interstitial N in the Rh(110) subsurface, N: 1.6 at./nm², strongest-binding site 2.15–4.3 Å deep by BEEF-vdW on rescaled rev-vdW-DF2 geometries (remark: the same calculation in rev-vdW-DF2 missed its lab check on pure metals) => formation energy of absorbed N from gas-phase NH₃ with 3/2 H₂(g) as by-product (negative means exothermic) 2.67 eV, relative energy vs. surface N 1.91 eV
TiN(111), with a full layer of O in the places of the next N, and H on one O in three, reaction O-H* + HfCl4 → O-HfCl3* + HCl (first ligand exchange), 0.93 nm² cell by r2SCAN+rVV10 (remark: this method missed its lab check on barriers; a higher saddle may lie on the way) => ΔE‡ (from the adsorbed state) 0.76 eV, transition state energy with respect to the isolated reactants -0.60 eV, barrier for the back reaction of the adsorbed products 1.00 eV, overall barrier height, largest energy difference between any state and a later, higher one, counting desorption 0.76 eV
cubic silicon (Si) (space group Fd3̄m, no. 227), brittle cleavage along a (111) sheet of As solutes occupying Si lattice sites, As coverage 1.95 atoms nm⁻² or 1 per 4 primitive 1×1 cells, no net cell charge, cleavage through a 2.36 Å interlayer gap, As on the relaxed free surface after separation by r²SCAN => Bader charge on As -0.76 e, shortest arsenic-silicon distance 2.417 angstrom, height of arsenic relative to the outermost substrate atom 0.36 angstrom, μ(As) 0.02 μB
orthorhombic disilicon dinitride oxide (Si₂N₂O) (space group Cmc2₁, no. 36), complex formed by silicon-site aluminum and the nitrogen vacancy, charge -1, spin 1/2, about C1 symmetry, nucleus: N with 3 Si at 1.70 to 1.74 Å, 1.74 Å from the atom with the most spin by HSE06 => nitrogen-14 hyperfine interaction tensor eigenvalue closest to zero 24.1 MHz, ¹⁴N principal hyperfine coupling constant (middle by magnitude) 24.6 MHz, ¹⁴N hyperfine A-tensor eigenvalue with the largest absolute value 30.9 MHz, core-polarization correction to the ¹⁴N Fermi-contact hyperfine coupling -1.45 MHz
amorphous SiO₂ surface with 4.1 OH groups per nm², band of the bend of OH bonded to Si (mixed with the rock of CH3 bonded to N; the highest in wavenumber of 3 such; one mode per cell) at the reacting site before the step O-H* + O-SiMe2(NMe2)* → (O)2SiMe2* + HNMe2 (earlier: SiMe2(NMe2)2 binds at O-H and loses NMe2 as HNMe2), 1.5 nm² surface cell by r2SCAN+rVV10 (remark: not checked against measurements; one small patch, and a learned potential made the glass) => per-cell infrared absorption intensity for light polarized normal to the surface 0.1 km/mol
Ni(MeCp)2 adsorbed on bare Cu(111), adsorbed as the whole molecule, 1.14 per square nanometre by rev-vdW-DF2 (remark: the same calculation in r2SCAN+rVV10 missed its lab check) => adsorption energy E_ads (negative = exothermic) -0.95 eV
gas-phase reaction MoCl5 + NH3 → MoCl4(NH2) + HCl by transition-state theory on CCSD(T)//PBE0-D3(BJ) (remark: not checked against measurements; the barrier from the reactants' complex may be much higher) => log10 of the reaction frequency per molecule (s⁻¹) in 100 Pa of co-reactant at 200 °C 0.0, log10 of the reaction frequency per molecule (s⁻¹) in 100 Pa of co-reactant at 300 °C 0.4, log10 of the reaction frequency per molecule (s⁻¹) in 100 Pa of co-reactant at 400 °C 0.8
gas-phase dissociation BH2(vinyl) → BH2 + C2H3 by r2SCAN-D4//ωB97X-D3(BJ) (remark: not checked against measurements) => dissociation energy at 0 K 4.70 eV
layered hexagonal (held flat) Ga0.75Sc0.25N with compensating vacancies on 2.08% of the cation sites and compensating vacancies on 2.08% of the N sites, fully relaxed, single Ga₃₅Sc₁₂N₄₇ SQS by r2SCAN+rVV10 (remark: not checked against measurements) => energy relative to the wurtzite phase 245.8 meV per formula unit
oxidation of the Ga–N bond in the GaN cluster model Ga(OH)₂(H₂O)-NH₂ by H₂O₂ in aqueous solution, stepwise oxidation mechanism, 3 additional explicit waters, etchant concentration 1 mol/L by r2SCAN-D4/SMD//B3LYP-D4 (remark: this method missed its lab check; includes the metal's uptake of water; the metal may hold too few waters) => G(reactant complex) − G(separated reactants) at 25 °C 1.4 kJ/mol, Gibbs free energy of the first transition state (Ga-O bond formation and 2 H transfers) relative to the separated reactants at 25 °C 38.0 kJ/mol, Gibbs free energy of the intermediate (bond intact, new non-water ligand on the metal) relative to the separated reactants at 25 °C 7.9 kJ/mol, free energy of the second transition state (formation of the N-O bond, cleavage of the Ga-N and O-O bonds and hydrogen transfer) with respect to the isolated reactants at 25 °C 106.7 kJ/mol, product-complex free energy at 25 °C, referenced to the free reactants -82.3 kJ/mol
Si₂Cl₆ adsorbed on amorphous Al₂O₃ (F: 7.2 nm⁻²), adsorbed as the whole molecule, 0.90 per square nanometre by r2SCAN+rVV10 (remark: one small patch, and a learned potential made the glass; the surface is metastable, as it has a lower form) => E_def(surface) 0.08 eV, adsorbate distortion energy 0.11 eV, interaction energy of the deformed adsorbate and surface -0.95 eV, E_ads,nl (nonlocal dispersion part of the adsorption energy) -0.51 eV
one Br atom on free-standing monolayer h-BN with a four-atom hole (one N and its three neighbours) whose 6 rim atoms are replaced by O, transition-state structure for through-plane transport by r2SCAN+rVV10 => strain energy of the sheet 0.58 eV, net spin magnetisation 1 μB
adsorbate-free Ru (0001) facet, surface Ru atom (bonded to 9 Ru, and to Si of the adsorbate; level with the adsorbate-free surface's top heavy atom; one of 3 alike) beside intact adsorbed SiF2, adsorbed at a surface density of 0.99 × 10¹⁴ per cm² by r2SCAN+rVV10 => minimum Ru–Ru bond length 2.61 angstrom, length of the longest ruthenium–ruthenium bond 2.80 angstrom, bond length between surface Ru and adsorbate Si 2.36 angstrom
SiH₄ on clean GaSb(110), adsorbed as the whole molecule, 0.63 per square nanometre by ωB97M-V//r2SCAN+rVV10 (remark: the same calculation in r2SCAN+rVV10 missed its lab check) => adsorption energy E_ads (negative = exothermic) -0.38 eV
one Ni atom on free-standing monolayer 1H-MoS2 with one S vacancy in the upper face, at 2% biaxial tension, where it lands from above by r2SCAN+rVV10 => Bader charge of Ni -0.01 e, Ni magnetic moment (Hirshfeld) 0.00 μB, M_tot 0 μB, distance of closest approach between Ni and Mo atoms 2.49 angstrom
amorphous SiC:H dielectric whose H atomic fraction is 42% (represented by Si₄₀C₄₄H₆₀), reaction Si-C + H2O → Si-OH + H-C of one molecule with one Si-C bond, single typical site, bond length 1.86 Å, target Si coordination: 1 H and 3 C, leaving C coordination: 4 Si, angles to the bond at C: 95°, 104°, 109° by r2SCAN on r2SCAN+rVV10 geometries (remark: the same calculation in r2SCAN+rVV10 missed its lab check on reaction energies; the glass is a bond-switching model) => ΔE_r with respect to the isolated gas molecule and the empty glass host (exothermic if < 0) 0.75 eV